DFT results

Within DFT-PBEsol, Ga3BP4 (space group #215) is found to have a birefringence n∥ − n⊥ relative to the optic axis of 0.000.

germanium(IV) oxide (space group #141) was studied in DFT-PBEsol, where its birefringence n∥ − n⊥ relative to the optic axis equals 0.014. In experiments on GeO2 (hexagonal, P3121), the size of the birefringence is 0.04.

Within DFT (LDA), B1 barium monosulfide (at 0.5 GPa) is found to have a birefringence n∥ − n⊥ relative to the optic axis of 0.000.

Within DFT-PBEsol, ordered SrTe0.25S0.75 (space group #221) is found to have a birefringence n∥ − n⊥ relative to the optic axis of 0.000.